Simulation summary

crystal; symmetry; system; theory; remark; formation energy E_f [eV]
Al2AgTi; P4/mmm; neutral vacant Ti site (Vac(Ti)), relative to the pure elements, supercell of 32 atoms; hybrid DFT (HSE06); doubtful: it includes the strain energy of another functional's geometry; 2.13